With optB86b-vdW on r²SCAN geometries, we obtain for interstitial Li diffusion in niobium (No. 229) (remark: the same calculation in r2SCAN missed its lab check) an E_saddle,max − E_sub of 2.17 eV.
Calculations on O_i near the SiO2/Si-strained Si0.5Ge0.5(001) interface (0.8-Å depth in Si0.5Ge0.5 relative to interface 2, 2 Si first neighbours at q = 0 versus 2 at q = -2) with HSE06 (remark: one site in one model; a metastable level; the defect moves or rebonds away from this site; its depth differs with its charge; this method missed its lab check) yield a vertical transition level relative to the valence band maximum of Si0.5Ge0.5, q = -1 → -2 of 0.93 eV, a lattice relaxation energy following the vertical -1 → -2 transition of 0.23 eV, a vertical transition level relative to the valence band maximum of Si0.5Ge0.5, q = -2 → -1 of 0.45 eV, a lattice relaxation energy following the vertical -2 → -1 transition of 0.26 eV and a ΔQ = (Σ mi ΔR_i²)^½ between charge states -1 and -2 of 3.7 amu^½ Å.
Calculations on the reaction Ru(CH2CHCH2)2(cod)* → Ru(CH2CHCH2)(CH2CHCH)(cod)* + H* on Ru(0001) precovered with 7.5 NH per nm² (1.59 nm² cell, cod: 1,5-cyclooctadiene) with optB88-vdW//rev-vdW-DF2 (remark: the same calculation in rev-vdW-DF2 missed its lab check on clean surfaces' barriers; the layer has a lower arrangement that the search missed; it binds differently on the clean surface) yield a ΔΔE_TS (covered − clean, each vs. gas phase) of 0.59 eV.
With r²SCAN+rVV10 on rev-vdW-DF2 geometries, we obtain for an ordered monolayer of C6H6O (R-OH → RO* + H*, R = phenyl, H* on a surface anion) on uncovered (0001) surface of the hexagonal phase of La2O3 (remark: not checked against measurements; a small difference, which magnifies errors; at one density or more, includes a rearrangement of the surface) a reaction energy ΔEr per molecule inserted into the monolayer (from 2.99 to 3.74 molecules/nm², negative if downhill) of -2.6 eV and a reaction energy ΔEr per molecule inserted into the monolayer (from 3.74 to 4.99 molecules/nm², negative if downhill) of -1.5 eV.